## tetragonal Lu₄FeZn₃ (P4/mmm)
PET-OMat-S (machine-learned potential) results
elastic constant C44: 36.45 GPa
Poisson's ratio (Hill average): 0.265
longitudinal speed of sound in a polycrystal: 3.342 km/s
transverse speed of sound in a polycrystal: 1.889 km/s
elastic Debye temperature: 229.3 K